{"formula": "FeNi₃", "sg": "P4/mmm, No. 123", "xc": "r2SCAN", "average Fe Bader charge [e]": 0.34, "average Ni Bader charge [e]": -0.11}
{"formula": "Ta₆VPt", "sg": "Pm3̄, No. 200", "xc": "r2SCAN", "average Ta Bader charge [e]": 0.32, "average V Bader charge [e]": 0.29, "average Pt Bader charge [e]": -2.22}
{"formula": "Hf₂Sb₂S₇", "sg": "Imm2, No. 44", "xc": "r²SCAN+rVV10", "average Hf Bader charge [e]": 2.19, "average Sb Bader charge [e]": 1.21, "average S Bader charge [e]": -0.97}
{"formula": "Ba₅PdO", "sg": "C2/c, No. 15", "xc": "r2SCAN", "average Ba Bader charge [e]": 0.68, "average Pd Bader charge [e]": -1.92, "average O Bader charge [e]": -1.50}
{"formula": "Li₄Ni₃Cr₃Te₂O₁₆", "sg": "Cm, No. 8", "xc": "r²SCAN+U", "average Li Bader charge [e]": 0.90, "average Ni Bader charge [e]": 1.35, "average Cr Bader charge [e]": 1.90, "average Te Bader charge [e]": 3.36, "average O Bader charge [e]": -1.25}
{"formula": "TmOs₂Si₂", "sg": "I4/mmm, No. 139", "xc": "r2SCAN", "average Tm Bader charge [e]": 1.75, "average Os Bader charge [e]": -1.60, "average Si Bader charge [e]": 0.72}
{"formula": "Tm₂MoO₆", "sg": "C2/c, No. 15", "xc": "r2SCAN", "average Tm Bader charge [e]": 2.24, "average Mo Bader charge [e]": 2.81, "average O Bader charge [e]": -1.22}
{"formula": "NaLuSe₂", "sg": "R3̄m, No. 166", "xc": "r²SCAN+rVV10", "average Na Bader charge [e]": 0.86, "average Lu Bader charge [e]": 1.92, "average Se Bader charge [e]": -1.39}
{"formula": "Sr₄La₂MgRu₂O₁₂", "sg": "P4/nmm, No. 129", "xc": "r2SCAN", "average Sr Bader charge [e]": 1.59, "average La Bader charge [e]": 2.10, "average Mg Bader charge [e]": 1.74, "average Ru Bader charge [e]": 1.82, "average O Bader charge [e]": -1.33}
{"formula": "Ta2VMo", "sg": "Fm-3m", "xc": "r2SCAN", "average Ta Bader charge [e]": 0.25, "average V Bader charge [e]": 0.44, "average Mo Bader charge [e]": -0.94}
{"formula": "Ba₂CaAg₆", "sg": "P6/mmm, No. 191", "xc": "r2SCAN", "average Ba Bader charge [e]": 1.26, "average Ca Bader charge [e]": 1.44, "average Ag Bader charge [e]": -0.66}
{"formula": "DyRh₂Zn₂₀", "sg": "Fd3̄m, No. 227", "xc": "r2SCAN", "average Dy Bader charge [e]": 1.43, "average Rh Bader charge [e]": -0.94, "average Zn Bader charge [e]": 0.02}
{"formula": "YCu₃Al₂", "sg": "P6/mmm, No. 191", "xc": "r2SCAN", "average Y Bader charge [e]": 1.65, "average Cu Bader charge [e]": -1.34, "average Al Bader charge [e]": 1.19}
{"formula": "Zn5Ga2Al4", "sg": "C2/m", "xc": "r2SCAN", "average Zn Bader charge [e]": -0.28, "average Ga Bader charge [e]": -0.19, "average Al Bader charge [e]": 0.45}
{"formula": "Na₅VO₅", "sg": "Pbcm, No. 57", "xc": "r2SCAN", "average Na Bader charge [e]": 0.86, "average V Bader charge [e]": 2.20, "average O Bader charge [e]": -1.30}
{"formula": "LaAu2Al3", "sg": "C2/m", "xc": "r2SCAN", "average La Bader charge [e]": 1.58, "average Au Bader charge [e]": -2.76, "average Al Bader charge [e]": 1.31}
{"formula": "C12H8CuN2O4", "sg": "C2/c", "xc": "r²SCAN+rVV10", "average N Bader charge [e]": -1.34, "average H Bader charge [e]": 0.12, "average Cu Bader charge [e]": 1.17, "average C Bader charge [e]": 0.46, "average O Bader charge [e]": -1.23}
{"formula": "Cs₄KH₃F₂", "sg": "Immm, No. 71", "xc": "r²SCAN+rVV10", "average Cs Bader charge [e]": 0.79, "average K Bader charge [e]": 0.86, "average H Bader charge [e]": -0.75, "average F Bader charge [e]": -0.89}
{"formula": "C₁₄H₃₈N₄NiO₁₀", "sg": "P1̄, No. 2", "xc": "r²SCAN+rVV10", "average N Bader charge [e]": -1.12, "average H Bader charge [e]": 0.26, "average Ni Bader charge [e]": 1.22, "average C Bader charge [e]": 0.43, "average O Bader charge [e]": -1.28}
{"formula": "NaIBr", "sg": "C2/m, No. 12", "xc": "r²SCAN+rVV10", "average Na Bader charge [e]": 0.88, "average I Bader charge [e]": -0.09, "average Br Bader charge [e]": -0.79}
{"formula": "C₇H₇Cl₂NO₂S", "sg": "P1̄, No. 2", "xc": "r²SCAN+rVV10", "average C Bader charge [e]": 0.06, "average H Bader charge [e]": 0.16, "average O Bader charge [e]": -1.39, "average N Bader charge [e]": -1.44, "average S Bader charge [e]": 3.14, "average Cl Bader charge [e]": -0.24}
{"formula": "afwillite (Ca₃Si₂O₆(OH)₂·2H₂O)", "xc": "r2SCAN", "average Ca Bader charge [e]": 1.65, "average H Bader charge [e]": 0.63, "average Si Bader charge [e]": 3.30, "average O Bader charge [e]": -1.53}
{"formula": "LaCu₂As₂O₄Se₂", "sg": "C2/m, No. 12", "xc": "r2SCAN", "average La Bader charge [e]": 2.26, "average Cu Bader charge [e]": 0.47, "average As Bader charge [e]": 1.57, "average O Bader charge [e]": -1.27, "average Se Bader charge [e]": -0.63}
{"formula": "CaNF", "sg": "C2/m", "xc": "r2SCAN", "average Ca Bader charge [e]": 1.61, "average N Bader charge [e]": -0.75, "average F Bader charge [e]": -0.86}
{"formula": "Sc₃Mg₂", "sg": "P4/mmm, No. 123", "xc": "r2SCAN", "average Sc Bader charge [e]": 0.69, "average Mg Bader charge [e]": -0.89}
{"formula": "CdGaSbTe", "sg": "R3m, No. 160", "xc": "r²SCAN+rVV10", "average Cd Bader charge [e]": 0.50, "average Ga Bader charge [e]": 0.47, "average Sb Bader charge [e]": -0.38, "average Te Bader charge [e]": -0.59}
{"formula": "CsSmSiS₄", "sg": "P2₁2₁2₁, No. 19", "xc": "r²SCAN+rVV10", "average Cs Bader charge [e]": 0.84, "average Sm Bader charge [e]": 1.98, "average Si Bader charge [e]": 2.71, "average S Bader charge [e]": -1.38}
{"formula": "Ca₂Zn₃AlGe₄", "sg": "P4̄m2, No. 115", "xc": "r2SCAN", "average Ca Bader charge [e]": 1.42, "average Zn Bader charge [e]": 0.04, "average Al Bader charge [e]": 1.54, "average Ge Bader charge [e]": -1.12}
{"formula": "Sr2Au9Al3", "sg": "C2/c", "xc": "r2SCAN", "average Sr Bader charge [e]": 1.44, "average Au Bader charge [e]": -0.93, "average Al Bader charge [e]": 1.84}
{"formula": "BiZr₂Se₆", "sg": "C2/m, No. 12", "xc": "r²SCAN+rVV10", "average Bi Bader charge [e]": 1.13, "average Zr Bader charge [e]": 2.03, "average Se Bader charge [e]": -0.86}
{"formula": "LuRuB₂", "sg": "Pnma, No. 62", "xc": "r2SCAN", "average Lu Bader charge [e]": 1.64, "average Ru Bader charge [e]": -0.42, "average B Bader charge [e]": -0.61}
{"formula": "TiMo₂Ga", "sg": "Ama2, No. 40", "xc": "r2SCAN", "average Ti Bader charge [e]": 1.17, "average Mo Bader charge [e]": -0.26, "average Ga Bader charge [e]": -0.66}